Simulation summary

orthorhombic strontium zinc oxide (SrZnO₂) (#62) | r2SCAN, Reuss's bound at 300 K | Reuss bulk modulus KR at room temperature (r2SCAN): 99.3 GPa
trigonal neodymium terbium oxide (NdTbO₃) (#156) | r2SCAN, Reuss's bound at 300 K | Reuss bulk modulus KR at room temperature (r2SCAN): 131.7 GPa
monoclinic TbPO₄ (#14) | r2SCAN, Reuss's bound at 300 K | Reuss bulk modulus KR at room temperature (r2SCAN): 131.4 GPa
BaTb2MgO5 (Immm) | r2SCAN, Reuss's bound at 300 K | Reuss bulk modulus KR at room temperature (r2SCAN): 131.3 GPa
orthorhombic vanadium cobalt boride (VCoB₃) (#63) | r2SCAN, Reuss's bound at 300 K | Reuss bulk modulus KR at room temperature (r2SCAN): 291 GPa
monoclinic Ga₃Al₂SiSb₄ (#5) | r2SCAN, Reuss's bound at 300 K | Reuss bulk modulus KR at room temperature (r2SCAN): 54.8 GPa
hexagonal ErMgGa intermetallic (#189) | r2SCAN, Reuss's bound at 300 K | Reuss bulk modulus KR at room temperature (r2SCAN): 64.1 GPa
trigonal lithium silver chloride (Li₂AgCl₃) (#164) | r2SCAN, Reuss's bound at 300 K | Reuss bulk modulus KR at room temperature (r2SCAN): 31.5 GPa